Simulation summary

MnPtO4 (I41md) / DFT-HSE06 (remark: not the ground state) / largest spin moment on one atom 2.898 μB
FeCa2O2F2 (I4/mmm, No. 139) / HSE03 / largest spin moment on one atom 3.529 μB
VHfSi2O7 (C2, No. 5), at 1.5 gigapascals / LDA+U / largest spin moment on one atom 2.716 μB
Co2AgBO4 (I-42m, No. 121) / LAK (remark: not the ground state) / largest spin moment on one atom 2.640 μB
Ga2MnS4 (I-4, No. 82), (001)-plane biaxial strain: +3%, cell clamped out of plane / DFT-r2SCAN / largest spin moment on one atom 4.418 μB / energy relative to the unstrained cell 10.83 meV/atom / mean in-plane stress, positive in tension 2.500 GPa
Tl2VF4 (I4/mmm, No. 139), +2.4% isotropic strain within the (001) plane / DFT-HSE06 / largest spin moment on one atom 2.422 μB / energy relative to the unstrained cell 5.719 meV/atom / mean in-plane stress, positive in tension 2.038 GPa
NiScF6 (P-1, No. 2), same cell size and shape as ScPtF6 / DFT-HSE06 / largest spin moment on one atom 2.385 μB
chalcopyrite FeAgSe2 (I-42d, No. 122) / DFT-r2SCAN / largest spin moment on one atom 3.518 μB